DFT results

Task: estimate the LAK on r2SCAN geometries result for an O atom (bonded to 2 In and 2 Ga; 3.95 Å from the defect) at an O vacancy (charge 0; the missing O was bonded to 1 In and 2 Ga; nearest metals Ga at 1.5 Å, In at 2.1 Å, Ga at 2.1 Å, In at 3.0 Å and In at 3.5 Å) in amorphous ternary oxide containing indium and gallium in a mole ratio of 2 to 1 (remark: such values missed their lab check; a learned potential made the glass).
Answer: C_Q(¹⁷O) -2.24 MHz

Q: What does LAK on r2SCAN geometries give for an O atom (bonded to 2 In and 1 Ga; 3.14 Å from the defect) at interstitial H (charge -1; as a hydroxyl; nearest metals Ga at 2.6 Å, Ga at 2.6 Å, Ga at 2.8 Å, Ga at 2.8 Å and In at 3.0 Å) in amorphous ternary oxide containing indium and gallium in a mole ratio of 1 to 5 (remark: such values missed their lab check; a learned potential made the glass; the structure isn't a minimum in HSE06; metals trap two of the electrons, and in HSE06 such forms are almost never as stable as charge +1; includes a lasting rearrangement of the glass)?
A: The C_Q(¹⁷O) is 5.18 MHz.

Q: What does LAK on r2SCAN geometries give for an O atom (bonded to 3 In and 1 Zn; 3.21 Å from the defect) at interstitial H (charge -1; as a hydroxyl; nearest metals Zn at 2.6 Å, In at 2.9 Å, In at 2.9 Å, Ga at 3.0 Å and In at 3.1 Å) in In-Ga-Zn oxide (amorphous, 3:1:1 metal atomic ratio) (remark: such values missed their lab check; a learned potential made the glass; it may ionize in a larger cell; metals trap two of the electrons, and in HSE06 such forms are almost never as stable as charge +1)?
A: The C_Q(¹⁷O) is 1.42 MHz.

Q: What does HSE06 on r2SCAN geometries give for an O atom (bonded to 3 In and 1 Ga; 3.81 Å from the defect) at an O vacancy (charge 0; the missing O was bonded to 3 Ga; nearest metals Ga at 1.5 Å, Ga at 1.5 Å, Ga at 2.4 Å, Ga at 3.0 Å and Ga at 3.0 Å) in amorphous In-Ga oxide (In:Ga = 1:2) (remark: such values missed their lab check; a learned potential made the glass; the sign means little, as η is near 1)?
A: The C_Q(¹⁷O) is -1.93 MHz.

Task: estimate the LAK on r2SCAN geometries result for an O atom (bonded to 3 In and 1 Zn; 3.41 Å from the defect) at an O vacancy (charge 0; the missing O was bonded to 2 In, 1 Ga and 1 Zn; nearest metals Ga at 2.2 Å, Zn at 2.2 Å, In at 2.3 Å, In at 2.6 Å and In at 3.0 Å) in In-Ga-Zn oxide (amorphous, 2:1:1 metal atomic ratio) (remark: such values missed their lab check; a learned potential made the glass; includes a lasting rearrangement of the glass).
Answer: C_Q(¹⁷O) 1.78 MHz

Task: estimate the HSE06 on r2SCAN geometries result for an O atom (bonded to 2 Ga and 1 Zn; 3.87 Å from the defect) at an O vacancy (charge +2; the missing O was bonded to 3 Ga; nearest metals Ga at 1.9 Å, Ga at 2.1 Å, Ga at 2.4 Å, Ga at 3.3 Å and Ga at 3.3 Å) in In-Ga-Zn oxide (amorphous, 1:3:2 metal atomic ratio) (remark: such values missed their lab check; a learned potential made the glass; includes a lasting rearrangement of the glass).
Answer: C_Q(¹⁷O) 5.69 MHz

Task: estimate the LAK on r2SCAN geometries result for an O atom (bonded to 3 Ga; 3.22 Å from the defect) at an O vacancy (charge +2; the missing O was bonded to 4 Ga; nearest metals Ga at 2.1 Å, Ga at 2.2 Å, Ga at 2.3 Å, Ga at 2.5 Å and Ga at 3.4 Å) in glassy Ga2O3 (remark: such values missed their lab check; a learned potential made the glass).
Answer: C_Q(¹⁷O) 5.08 MHz

Q: What does LAK on r2SCAN geometries give for an O atom (bonded to 2 Ga and 2 Zn; 2.99 Å from the defect) at an O vacancy holding one H (charge -1; as H on metal; the missing O was bonded to 2 Ga and 1 Zn; nearest metals Ga at 1.9 Å, Zn at 2.1 Å, Ga at 2.6 Å, Zn at 3.0 Å and Zn at 3.1 Å) in amorphous ternary oxide containing gallium and zinc in a mole ratio of 1 to 1 (remark: such values missed their lab check; a learned potential made the glass; metals trap two of the electrons; the sign means little, as η is near 1)?
A: The C_Q(¹⁷O) is 2.31 MHz.

Task: estimate the LAK on r2SCAN geometries result for an O atom (bonded to 4 In at 2.08 to 2.38 Å) in glassy In2O3 (defect-free, quenched sample 5) (remark: such values missed their lab check; a learned potential made the glass).
Answer: C_Q(¹⁷O) 1.79 MHz

Q: What does LAK on r2SCAN geometries give for an O atom (bonded to 2 Ga and 1 Zn at 1.84 to 2.09 Å) in In-Ga-Zn oxide (amorphous, 1:3:6 metal atomic ratio) (defect-free, quenched sample 7) (remark: such values missed their lab check; a learned potential made the glass)?
A: The C_Q(¹⁷O) is 5.16 MHz.

Q: What does r2SCAN with semicore states give for an O atom (bonded to 1 In and 2 Ga at 1.82 to 2.22 Å) in In-Ga-Zn oxide (amorphous, 2:3:1 metal atomic ratio) (defect-free, quenched sample 8) (remark: such values missed their lab check; a learned potential made the glass)?
A: The C_Q(¹⁷O) is 6.18 MHz.

Task: estimate the r2SCAN result for an O atom (bonded to 3 Ga; 2.62 Å from the defect) at an O vacancy holding one H (charge -1; as H on metal; the missing O was bonded to 1 In, 2 Ga and 1 Zn; nearest metals Ga at 1.7 Å, Zn at 2.1 Å, In at 2.3 Å, Ga at 2.6 Å and Ga at 3.4 Å) in In-Ga-Zn oxide (amorphous, 1:4:1 metal atomic ratio) (remark: such values missed their lab check; a learned potential made the glass; metals trap two of the electrons, and in HSE06 such forms are almost never as stable as charge +1; includes a lasting rearrangement of the glass).
Answer: C_Q(¹⁷O) 4.79 MHz and EFG tensor asymmetry 0.48

Task: estimate the LAK on r2SCAN geometries result for an O atom (bonded to 1 In and 3 Zn; 2.79 Å from the defect) at an O vacancy with one H 4.3 Å away (charge +1; as H on metal; the missing O was bonded to 3 Ga and 1 Zn; the metals nearest to the vacant site are Ga at 2.1 Å, Zn at 2.2 Å, Ga at 2.4 Å, Ga at 2.5 Å and Ga at 3.1 Å) in low-density amorphous InGaZnO4 (5.53 g/cm³) (remark: such values missed their lab check; a learned potential made the glass; the structure isn't a minimum in HSE06).
Answer: C_Q(¹⁷O) -1.92 MHz

Q: What does r2SCAN with semicore states give for an O atom (bonded to 3 In and 1 Ga at 1.89 to 2.41 Å) in amorphous ternary oxide containing indium and gallium in a mole ratio of 3 to 1 (defect-free, quenched sample 8) (remark: such values missed their lab check; a learned potential made the glass)?
A: The C_Q(¹⁷O) is -2.35 MHz.

Task: estimate the LAK on r2SCAN geometries result for an O atom (bonded to 4 Zn; 3.17 Å from the defect) at an O vacancy (charge +2; the missing O was bonded to 1 In and 3 Zn; nearest metals Zn at 2.3 Å, In at 2.4 Å, Zn at 2.8 Å, Zn at 2.9 Å and Zn at 3.0 Å) in amorphous ternary oxide containing indium and zinc in a mole ratio of 1 to 2 (remark: such values missed their lab check; a learned potential made the glass).
Answer: C_Q(¹⁷O) 4.67 MHz

Q: What does LAK on r2SCAN geometries give for an O atom (bonded to 1 In and 2 Ga; 2.93 Å from the defect) at an O vacancy holding one H (charge +1; as H on metal; the missing O was bonded to 1 In, 1 Ga and 1 Zn; nearest metals Ga at 1.7 Å, In at 2.0 Å, Zn at 3.2 Å, Ga at 3.2 Å and In at 3.7 Å) in In-Ga-Zn oxide (amorphous, 3:2:1 metal atomic ratio) (remark: such values missed their lab check; a learned potential made the glass; includes a lasting rearrangement of the glass)?
A: The C_Q(¹⁷O) is 5.11 MHz.

Q: What does LAK on r2SCAN geometries give for an O atom (bonded to 3 In and 1 Zn; 3.54 Å from the defect) at interstitial H (charge -1; as a hydroxyl; nearest metals Zn at 2.4 Å, Zn at 2.5 Å, In at 2.7 Å, In at 2.8 Å and In at 3.0 Å) in amorphous ternary oxide containing indium and zinc in a mole ratio of 2 to 1 (remark: such values missed their lab check; a learned potential made the glass; metals trap two of the electrons, and in HSE06 such forms are almost never as stable as charge +1; includes a lasting rearrangement of the glass)?
A: The C_Q(¹⁷O) is -2.31 MHz.

Task: estimate the r2SCAN with semicore states result for an O atom (bonded to 3 In at 2.06 to 2.14 Å) in In-Ga-Zn oxide (amorphous, 10:1:1 metal atomic ratio) (defect-free, quenched sample 7) (remark: such values missed their lab check; a learned potential made the glass).
Answer: C_Q(¹⁷O) -3.80 MHz

Task: estimate the LAK on r2SCAN geometries result for an O atom (bonded to 1 In, 1 Ga and 2 Zn; to 1 In and 2 Zn without the defect; 3.92 Å from the defect) at an O vacancy holding one H (charge -1; as H on metal; the missing O was bonded to 1 Ga and 3 Zn; nearest metals Zn at 1.7 Å, Ga at 2.1 Å, Zn at 2.5 Å, Zn at 2.8 Å and In at 2.8 Å) in In-Ga-Zn oxide (amorphous, 2:1:2 metal atomic ratio) (remark: such values missed their lab check; a learned potential made the glass; it may ionize in a larger cell; metals trap two of the electrons, and in HSE06 such forms are almost never as stable as charge +1).
Answer: C_Q(¹⁷O) 1.59 MHz

Task: estimate the r2SCAN with semicore states result for an O atom (bonded to 2 In and 1 Zn at 1.98 to 2.11 Å) in amorphous ternary oxide containing indium and zinc in a mole ratio of 1 to 1 (defect-free, quenched sample 7) (remark: such values missed their lab check; a learned potential made the glass).
Answer: C_Q(¹⁷O) 5.23 MHz

Task: estimate the LAK on r2SCAN geometries result for an O atom (bonded to 1 In and 3 Zn at 2.00 to 2.12 Å) in In-Ga-Zn oxide (amorphous, 1:1:4 metal atomic ratio) (defect-free, quenched sample 5) (remark: such values missed their lab check; a learned potential made the glass).
Answer: C_Q(¹⁷O) 3.56 MHz

Q: What does LAK on r2SCAN geometries give for an O atom (bonded to 1 In and 3 Zn; 3.86 Å from the defect) at interstitial H (charge +1; as a hydroxyl; nearest metals Zn at 2.4 Å, Zn at 2.5 Å, Zn at 2.5 Å, Zn at 2.6 Å and Zn at 2.6 Å) in amorphous ternary oxide containing indium and zinc in a mole ratio of 1 to 5 (remark: such values missed their lab check; a learned potential made the glass; includes a lasting rearrangement of the glass)?
A: The C_Q(¹⁷O) is -1.89 MHz.

Q: What does r2SCAN give for an O atom (bonded to 3 Ga; 3.02 Å from the defect) at an O vacancy holding one H (charge +1; as H on metal; the missing O was bonded to 2 Ga and 1 Zn; nearest metals Ga at 1.6 Å, Zn at 2.3 Å, Ga at 2.8 Å, Ga at 2.8 Å and Ga at 3.2 Å) in amorphous Ga-Zn oxide (Ga:Zn = 5:1) (remark: such values missed their lab check; a learned potential made the glass)?
A: The C_Q(¹⁷O) is 6.34 MHz and the EFG tensor asymmetry is 0.12.

Task: estimate the HSE06 on r2SCAN geometries result for an O atom (bonded to 3 In and 1 Zn; to 3 In without the defect; 2.82 Å from the defect) at interstitial H (charge -1; as H on metal; nearest metals Zn at 1.7 Å, In at 1.8 Å, Ga at 2.8 Å, In at 3.3 Å and In at 3.4 Å) in In-Ga-Zn oxide (amorphous, 4:1:1 metal atomic ratio) (remark: such values missed their lab check; a learned potential made the glass; usually not the lowest form at this charge).
Answer: C_Q(¹⁷O) 3.01 MHz

Q: What does r2SCAN give for an O atom (bonded to 3 In; 3.71 Å from the defect) at an O vacancy holding one H (charge -1; as H on metal; the missing O was bonded to 3 In; nearest metals In at 1.7 Å, In at 1.9 Å, In at 2.3 Å, Zn at 3.0 Å and In at 3.8 Å) in amorphous In-Zn oxide (In:Zn = 5:1) (remark: such values missed their lab check; a learned potential made the glass; it may ionize in a larger cell; metals trap two of the electrons, and in HSE06 such forms are almost never as stable as charge +1)?
A: The C_Q(¹⁷O) is 5.10 MHz and the EFG tensor asymmetry is 0.46.

Task: estimate the HSE06 on r2SCAN geometries result for an O atom (neighbours Ga at 1.87 Å (which has 4 O), In at 2.13 Å (4 O), In at 2.28 Å (6 O), In at 2.40 Å (6 O); H at 2.15 Å; 2.15 Å from the defect) at an O vacancy with one H 2.2 Å away (charge -1; as H on metal; the missing O was bonded to 2 In and 2 Ga; the metals nearest to the vacant site are In at 1.5 Å, Zn at 1.7 Å, In at 2.3 Å, Ga at 2.8 Å and Ga at 3.7 Å) in amorphous In-Ga-Zn oxide (In:Ga:Zn = 4:2:3) (remark: such values missed their lab check; a learned potential made the glass; metals trap two of the electrons, and in HSE06 such forms are almost never as stable as charge +1).
Answer: C_Q(¹⁷O) 3.65 MHz and EFG tensor asymmetry 0.83

Q: What does LAK on r2SCAN geometries give for an O atom (bonded to 2 Ga and 1 Zn at 1.81 to 1.97 Å) in In-Ga-Zn oxide (amorphous, 1:1:2 metal atomic ratio) (defect-free, quenched sample 8) (remark: such values missed their lab check; a learned potential made the glass)?
A: The C_Q(¹⁷O) is 4.45 MHz.

Task: estimate the HSE06 on r2SCAN geometries result for an O atom (neighbours Zn at 1.98 Å (which has 4 O), Zn at 2.02 Å (4 O), Zn at 2.10 Å (3 O), Zn at 2.16 Å (4 O), Zn at 2.30 Å (4 O); 2.86 Å from the defect) at an O vacancy (charge 0; the missing O was bonded to 4 Zn; nearest metals Zn at 1.5 Å, Zn at 1.5 Å, Zn at 1.9 Å, Zn at 2.4 Å and Zn at 3.4 Å) in amorphous ternary oxide containing gallium and zinc in a mole ratio of 1 to 5 (remark: such values missed their lab check; a learned potential made the glass).
Answer: C_Q(¹⁷O) -1.73 MHz and EFG tensor asymmetry 0.78

Q: What does LAK on r2SCAN geometries give for an O atom (bonded to 2 In and 2 Zn; to 1 In and 3 Zn without the defect; 2.60 Å from the defect) at interstitial H (charge -1; as H on metal; nearest metals Zn at 1.7 Å, Zn at 1.9 Å, In at 2.3 Å, Zn at 2.5 Å and Zn at 3.1 Å) in In-Ga-Zn oxide (amorphous, 5:1:6 metal atomic ratio) (remark: such values missed their lab check; a learned potential made the glass; usually not the lowest form at this charge; includes a lasting rearrangement of the glass; the sign means little, as η is near 1)?
A: The C_Q(¹⁷O) is -2.01 MHz.

Q: What does r2SCAN give for an O atom (bonded to 4 In; to 3 In without the defect; 2.94 Å from the defect) at interstitial H (charge -1; as H on metal; nearest metals In at 1.8 Å, In at 2.1 Å, In at 3.1 Å, Ga at 3.3 Å and Ga at 3.3 Å) in amorphous ternary oxide containing indium and gallium in a mole ratio of 1 to 1 (remark: such values missed their lab check; a learned potential made the glass; usually not the lowest form at this charge; includes a lasting rearrangement of the glass)?
A: The C_Q(¹⁷O) is -4.16 MHz and the EFG tensor asymmetry is 0.17.

Q: What does r2SCAN give for an O atom (bonded to 4 In; 3.46 Å from the defect) at an O vacancy holding one H (charge -1; as H on metal; the missing O was bonded to 2 In, 1 Ga and 1 Zn; nearest metals Ga at 1.8 Å, In at 2.1 Å, In at 2.2 Å, Zn at 2.2 Å and In at 3.5 Å) in amorphous In-Ga-Zn oxide (In:Ga:Zn = 5:1:3) (remark: such values missed their lab check; a learned potential made the glass; it may ionize in a larger cell; metals trap two of the electrons, and in HSE06 such forms are almost never as stable as charge +1)?
A: The C_Q(¹⁷O) is -2.16 MHz and the EFG tensor asymmetry is 0.73.